First-principles data

## Sn6CO (P312)
GGA-PBEsol results
E_form: 0.22 eV atom⁻¹

## In3GaAsSb3 (Pmm2), +1.6% uniaxial strain along [010]
GGA-PBEsol results
distance from antimony to the furthest atom in its first coordination sphere: 2.804 Å
average transverse strain: -0.483 %

## Na7AgO4 (R-3m)
PBE+D3(BJ) results
remark: doubtful
hole effective mass mh* harmonically averaged over directions: 3.983 m_e

## SbI3 (P63)
r2SCAN+D3(BJ) results
frequency of the lowest Γ-point optical mode (negative values denote imaginary frequencies): 36.02 cm⁻¹